Simulation summary

Compound, Space group, System, Functional, Remark, Result
C11b NbSi2, -, shear strain of +2.25% between the [100] and [001] directions, HSE03, -, DOS within ~0.2 eV of EF 0.258 states/eV per atom; ⟨vF⟩ 8.091 10⁵ m/s
MnNiCd6, "I4/mmm, No. 139", 12 GPa, PBEsol, -, DOS within ~0.4 eV of EF 0.435 states/eV per atom; largest on-site spin moment 3.089 μ_B
C6N4, "Pm-3m, No. 221", -, DD-RSH-CAM, -, calculated minimum vertical band gap 5.591 eV
tetragonal WO3, "P4/ncc, No. 130", -, LDA, doubtful: the cell's symmetry or starting geometry may have kept it from a lower structure, hole eff. mass (directional harmonic avg.) 1.604 m0
Hf2V3Rh, "R-3m, No. 166", "biaxial ε∥ = +0.5%, (0001) plane", PBEsol, -, calculated band-gap energy 0.00 eV
Hf2Zr3N4, "P-3m1, No. 164", -, r2SCAN, -, average volume per atom 13.2 Å³ per atom
Co8Ge, I4/mmm, -, PET-OMat-S (machine-learned potential), -, compression modulus 165 GPa
V6AgAu, "Pm-3, No. 200", -, SG4, -, DOS within ~0.2 eV of EF 1.721 states/eV per atom